According to r2SCAN, BaAg2Si2 [I4/mmm] (on the lattice of BaAg2Ge2) (remark: without LO-TO splitting) has a maximum zone-center phonon frequency (no LO-TO splitting) of 321 cm^-1.

At the HSE06 level, V6WGe [Pm-3] (remark: without LO-TO splitting) shows a maximum zone-center phonon frequency (no LO-TO splitting) of 309 cm^-1.

According to Stillinger-Weber (force field), Cd₂HgZnTe₄ [Amm2] (remark: without LO-TO splitting) has a maximum zone-center phonon frequency (no LO-TO splitting) of 254 cm^-1.

According to EAM (force field), WCuNi2 [I-4m2] (on the lattice of WPtNi2) (remark: without LO-TO splitting) has a maximum zone-center phonon frequency (no LO-TO splitting) of 242 cm^-1.

According to PBEsol, HgPbSe [P3m1] (remark: without LO-TO splitting) has a maximum zone-center phonon frequency (no LO-TO splitting) of 104 cm^-1.

According to PBEsol, SnSi₂Ge₃ [Cm] (+2% biaxial strain in the (001) plane) (remark: without LO-TO splitting) has a maximum zone-center phonon frequency (no LO-TO splitting) of 432 cm^-1.

At the PET-MAD-S 1.6 (machine-learned potential) level, Pt₂Al₃ [I4/mmm] (remark: without LO-TO splitting) shows a maximum zone-center phonon frequency (no LO-TO splitting) of 429 cm^-1.

At the EAM (force field) level, CoNi₈ [I4/mmm] (remark: without LO-TO splitting) shows a maximum zone-center phonon frequency (no LO-TO splitting) of 275 cm^-1.

At the MACE-MPA-0 (machine-learned potential) level, Zn2HgSeTe2 [Cm] (remark: without LO-TO splitting) shows a maximum zone-center phonon frequency (no LO-TO splitting) of 190 cm^-1.

At the r²SCAN+D3(BJ) level, Pt₃SSe₂Te₃ [P3m1] (+3% uniaxial strain along [1-100]) (remark: without LO-TO splitting) shows a maximum zone-center phonon frequency (no LO-TO splitting) of 276 cm^-1.

At the r2SCAN level, LiBa₄AgC₂O₁₀ [I4̄2m] (remark: without LO-TO splitting) shows a maximum zone-center phonon frequency (no LO-TO splitting) of 1430 cm^-1.

According to PBEsol, LaCuAl [P6̄2m] (remark: without LO-TO splitting) has a maximum zone-center phonon frequency (no LO-TO splitting) of 289 cm^-1.

According to r²SCAN+D3(BJ)-ATM, Rb₂OsO₂F₄ [C2/m] (+2.25% shear strain between [010] and [100]) (remark: without LO-TO splitting) has a maximum zone-center phonon frequency (no LO-TO splitting) of 957 cm^-1.

At the r2SCAN level, Ti₄RhPd [P4/mmm] (-1% biaxial strain in the (001) plane) (remark: without LO-TO splitting) shows a maximum zone-center phonon frequency (no LO-TO splitting) of 331 cm^-1.

According to PET-OMAD-S (machine-learned potential), Na₂Li₂CaP₂ [R3̄m] (on the lattice of Na2Li2SrP2) (remark: without LO-TO splitting) has a maximum zone-center phonon frequency (no LO-TO splitting) of 383 cm^-1.

At the r2SCAN level, BeGaAlTe₄ [I4̄] (+1.6% biaxial strain in the (001) plane, other dimensions held) (remark: without LO-TO splitting) shows a maximum zone-center phonon frequency (no LO-TO splitting) of 427 cm^-1.

At the PET-OMat-S (machine-learned potential) level, Cd2Zn2SeTe3 [P3m1] (remark: without LO-TO splitting) shows a maximum zone-center phonon frequency (no LO-TO splitting) of 203 cm^-1.

At the PET-MAD-S 1.6 (machine-learned potential) level, ZnSiN2 [I-42d] (remark: without LO-TO splitting) shows a maximum zone-center phonon frequency (no LO-TO splitting) of 877 cm^-1.

According to PET-OMAD-S (machine-learned potential), CaZnGe [P4/nmm] (remark: without LO-TO splitting) has a maximum zone-center phonon frequency (no LO-TO splitting) of 214 cm^-1.

At the PBEsol level, LuNi₄Au [F4̄3m] (on the lattice of HfNi4Au) (remark: without LO-TO splitting) shows a maximum zone-center phonon frequency (no LO-TO splitting) of 371 cm^-1.

At the r2SCAN level, PdIn [Pm-3m] (-1.6% uniaxial strain along [110]) (remark: without LO-TO splitting) shows a maximum zone-center phonon frequency (no LO-TO splitting) of 149 cm^-1.

At the PBEsol level, Ca2CO4 [Pnma] (remark: without LO-TO splitting) shows a maximum zone-center phonon frequency (no LO-TO splitting) of 1030 cm^-1.

According to PBEsol, ZnCd₄SSe₄ [Imm2] (remark: without LO-TO splitting) has a maximum zone-center phonon frequency (no LO-TO splitting) of 267 cm^-1.

At the MACE-MPA-0 (machine-learned potential) level, CsLiMgS₂ [C2/m] (remark: without LO-TO splitting) shows a maximum zone-center phonon frequency (no LO-TO splitting) of 386 cm^-1.